DFT results

La4CoPt (C2/c) / r2SCAN / electronic density of states N(EF) with SO coupling: 0.89 per eV per atom / spin-orbit-corrected cohesive energy E_coh: 4.62 eV/atom
La6CoIrIn2 (I4/mmm) / r2SCAN / electronic density of states N(EF) with SO coupling: 1.00 per eV per atom
SrMg2PtIn (I4mm) / r2SCAN / electronic density of states N(EF) with SO coupling: 0.52 per eV per atom
Ti3Mn2Pt (P4/mmm) / r2SCAN / electronic density of states N(EF) with SO coupling: 0.28 per eV per atom / spin-orbit-corrected cohesive energy E_coh: 4.72 eV/atom
BaPd2GeSb (P4/nmm) / r2SCAN / electronic density of states N(EF) with SO coupling: 0.53 per eV per atom
AgSn2Se4 (I-4) / r²SCAN+rVV10 / electronic density of states N(EF) with SO coupling: 0.34 per eV per atom
Pt4BiP (C2/m) / r2SCAN / electronic density of states N(EF) with SO coupling: 0.39 per eV per atom
Ag2TeSe2 (C2/m) / r²SCAN+rVV10 / electronic density of states N(EF) with SO coupling: 0.20 per eV per atom